Simulation summary

The etch step (*Si)2(*SiH)SiH + HCl(g) → (*Si)2SiHCl + *SiH2 (HCl breaking the Si-Si dimer bond; biaxially strained by -2%) on H/Si(100)-(2×1) with H-Si-Si-H dimers (cell area 1.14 nm²) was studied in transition-state theory on HSE06-D3(BJ)//r²SCAN+rVV10 with a ωB97M-V cluster correction (remark: r2SCAN+rVV10 missed its lab check on barriers), where its log10 of the rate of passage through the TS in s⁻¹ per free site from the gas-phase reactant at 1 Torr and 25 °C equals -20.2, its log10 of the rate of passage through the TS in s⁻¹ per free site from the gas-phase reactant at 1 Torr and 250 °C equals -10.2, its log10 of the rate of passage through the TS in s⁻¹ per free site from the gas-phase reactant at 1 Torr and 600 °C equals -4.7 and its log₁₀ of the surface reaction rate constant k (s⁻¹) from the adsorbed state at 25 °C equals -13.6.

The reaction O-Hf(MeCp)2(OMe)* + H2S → O-Hf(MeCp)2(SH)* + MeOH (co-reactant's ligand exchange; following O-H* + Hf(MeCp)2Me(OMe) → O-Hf(MeCp)2(OMe)* + CH4; the grafted Hf is bonded to one O of the surface) on α-cristobalite SiO2(101) with 4.9 single Si-OH groups per nm² (1.63 nm² supercell) was studied in transition-state theory on rev-vdW-DF2//r²SCAN+rVV10 (remark: r2SCAN+rVV10 missed its lab check on barriers; a higher saddle may lie on the way), where its log rate (base 10, s⁻¹ per free site) with the gas at 1 Torr as the initial state, at 100 °C equals -6.6, its log rate (base 10, s⁻¹ per free site) with the gas at 1 Torr as the initial state, at 200 °C equals -4.7, its log rate (base 10, s⁻¹ per free site) with the gas at 1 Torr as the initial state, at 300 °C equals -3.5, its log rate (base 10, s⁻¹ per free site) with the gas at 1 Torr as the initial state, at 400 °C equals -2.6, its log10 k (s⁻¹) for barrier crossing from the adsorbed state, 100 °C equals -1.5 and its log10 k (s⁻¹) for barrier crossing from the adsorbed state, 200 °C equals 1.4.